Computed values

α-cristobalite SiO2(101) with 4.9 single silanols per nm², reaction O-Co(C5H5)* + MeOH → O-Co(OMe)* + CpH (co-reactant's ligand exchange; following O-H* + CoCp2 → O-Co(C5H5)* + CpH; the grafted Co is bonded to one O and one OH of the surface), 1.63 nm² cell by transition-state theory on rev-vdW-DF2//r2SCAN+rVV10 (remark: r2SCAN+rVV10 missed its lab check on barriers; a spin crossing wasn't calculated; the products lie above the transition state; the reference surface isn't in its lowest form; the reference surface relaxed to a lower form) → log10(rate/s⁻¹) per free site from the gas at 1 Torr, 300 °C -0.3, log10(rate/s⁻¹) per free site from the gas at 1 Torr, 400 °C -0.1